Simulation summary

| Crystal | Symmetry | Functional | Ionization potential [eV] |
|---|---|---|---|
| tetragonal Cd₅Al₂Te₈ (100) | I4̄m2 | r2SCAN+rVV10 | 5.54 |